First-principles data

Formula; Space group; System; Method; E_surf [J/m²]
Mg2IrSn; No. 194; (10-11) facet; DFT-r2SCAN; 1.21
Sc4Hf3O12; No. 2; (10-2) facet; DFT-r2SCAN; 1.17
Ca2Pd6As3; No. 189; (10-10) facet; DFT-r2SCAN; 0.92
Mg2SnGeP4; No. 82; (103) facet; r2SCAN+rVV10; 0.99